When CaTaAs2F13 in P1 is calculated with HSE06 hybrid DFT, the calculated min. direct gap is 5.36 eV.
We ran DFT (PBEsol) on KSr5TaO8 in No. 71 and found that its calculated min. direct gap is 3.08 eV.
When LiAlS2 in No. 156 is calculated with HSE06 hybrid DFT, the calculated min. direct gap is 2.68 eV.
When KCuS in No. 62 is calculated with HSE06 hybrid DFT, the calculated min. direct gap is 3.00 eV.
We ran HSE06 hybrid DFT on Tl2SnF6 in No. 164 and found that its calculated min. direct gap is 5.55 eV and its calculated band gap with SOC is 5.35 eV.
We ran r2SCAN+U on KCoO2 in No. 122 and found that its calculated min. direct gap is 1.54 eV.
We ran HSE06+D3 on TlCuAl2Te4 in No. 119 and found that its calculated min. direct gap is 1.71 eV, its density ρ is 5.91 g/cc and its ΔE vs. competing phases is 47 meV per atom.
We ran HSE06 hybrid DFT on Cu3PaTe4 in No. 215 and found that its calculated min. direct gap is 1.19 eV.
When Y2WO6 in No. 68 is calculated with HSE06 hybrid DFT, the calculated min. direct gap is 4.40 eV.
We ran HSE06 hybrid DFT on Sr3WN4 in No. 61 and found that its calculated min. direct gap is 3.45 eV.
When zinc-blende GaP in F-43m is calculated with HSE06 hybrid DFT, the calculated min. direct gap is 2.80 eV. When it is measured, the smallest direct gap is 2.8 eV (zincblende, 0 K).
We ran HSE06 hybrid DFT on Sr2LaVO6 in No. 36 and found that its calculated min. direct gap is 4.18 eV.
We ran r2SCAN+rVV10 on TlSbO2 in P21/m and found that its calculated min. direct gap is 2.74 eV.
We ran HSE06 hybrid DFT on zinc-blende AgI and found that its calculated min. direct gap is 2.50 eV. When it is measured, the band gap is 2.82 eV (sphalerite, 300 K, direct).
We ran HSE06 hybrid DFT on RbPb2F5 in I4/mcm and found that its calculated min. direct gap is 5.27 eV.
We ran HSE06 hybrid DFT on stillwellite-type LaGeBO5 in No. 144 and found that its calculated min. direct gap is 6.10 eV.
When RbLiTl2O4 in No. 160 is calculated with r2SCAN meta-GGA, the calculated min. direct gap is 0.56 eV.
When BiCdSbO6 in No. 149 is calculated with HSE06 hybrid DFT, the calculated min. direct gap is 2.49 eV.
When Ba6Sb4O9 in No. 156 is calculated with HSE06 hybrid DFT, the calculated min. direct gap is 1.63 eV.
When Ra2Sc2O5 in No. 46 is calculated with HSE06 hybrid DFT, the calculated min. direct gap is 3.60 eV.
We ran r2SCAN meta-GGA on Rb2ZrO3 in No. 12 and found that its calculated min. direct gap is 4.16 eV.
We ran HSE06 hybrid DFT on RbIF in No. 139 and found that its calculated min. direct gap is 2.56 eV.
When sulvanite-type Cu3NbTe4 in No. 215 is calculated with r2SCANh, the calculated min. direct gap is 2.09 eV and the density ρ is 6.18 g/cc.
When defect chalcopyrite HgAl2Se4 is calculated with HSE06+D3, the calculated min. direct gap is 2.56 eV, the density ρ is 5.51 g/cc and the ΔE vs. competing phases is 7 meV per atom. Measurements on HgAl2Se4 (spinel, Fd-3m) find a density of 6.06 g/cm³ (metastable high-pressure phase, X-ray density).
We ran HSE06 hybrid DFT on Be4P6N12S in No. 1 and found that its calculated min. direct gap is 4.60 eV.
When Li4Re4O8BrF15 in No. 6 is calculated with HSE06 hybrid DFT, the calculated min. direct gap is 3.44 eV and the calculated band gap with SOC is 3.29 eV.
We ran r2SCAN+rVV10 on NaZnAsO4 in No. 173 and found that its calculated min. direct gap is 3.69 eV.
We ran HSE06 hybrid DFT on Na3ScV2O8 in No. 12 and found that its calculated min. direct gap is 4.81 eV.
When K4Ca(CN2)3 in No. 166 is calculated with HSE06 hybrid DFT, the calculated min. direct gap is 4.55 eV, the density ρ is 2.25 g/cc and the ΔE vs. competing phases is -9 meV per atom.
We ran HSE06+D3 on ZrS2Cl2 in C2/m and found that its calculated min. direct gap is 2.27 eV, its density ρ is 3.36 g/cc and its ΔE vs. competing phases is -4 meV per atom.
When Tl2Zn3S4 in Ibam is calculated with r2SCAN meta-GGA, the calculated min. direct gap is 1.87 eV.
We ran HSE06 hybrid DFT on CsNa3U4Mo2O20 in No. 2 and found that its calculated min. direct gap is 3.68 eV.